r2SCAN+SOC gives the LaRhPdSbAs(100) surface in P4/nmm, No. 129 (4.5 Å film) (remark: doubtful: it includes the strain energy of another functional's geometry) a γ_surf of 0.92 J m-2.

GFN1-xTB (tight binding) gives InGa2BP4 in Amm2, No. 38 a V/N of 20.6 A^3/atom.

r2SCAN meta-GGA gives the (110) surface of ZrPd5In4 in P4/mmm (7.1 Å film) an average DOS within approximately ±0.2 eV of the Fermi level of 0.557 states/eV per atom.

DFT (PBEsol) gives the Rh8Co(001) surface in I4/mmm, No. 139 (5.6 Å film) (remark: not the ground state) an average nearest-neighbor distance ⟨d_NN⟩ of 2.571 Å, a slab thickness between the outermost nuclei of 3.649 Å and a min. internuclear distance of 2.521 Å.

r2SCAN+SOC gives the Sc2ZrN3(10-10) surface in P-3m1, No. 164 (5.5 Å film) (remark: doubtful: it includes the strain energy of another functional's geometry) a γ_surf of 2.84 J m-2.

r2SCAN meta-GGA gives the RhTeS2(11-20) surface in R-3m, No. 166 (5.3 Å film) a γ_surf of 0.72 J m-2.

HSE06 hybrid DFT predicts that silicon substituting for gallium (SiGa) (site 1 of 2) in ZnGa4GeN6 in Cm, No. 8 (1 in 12) (remark: doubtful: it includes the strain energy of another functional's geometry) has a substitution energy E_sub of 0.85 eV.

DFT (PBEsol) gives cadmium substituting for aluminum (CdAl) in Ti5ZnAl2 in C2/m, No. 12 (1 in 8) (remark: doubtful: it relaxed to a cell whose proportions differ from the given one's by over 8%) a substitution energy E_sub of 0.98 eV.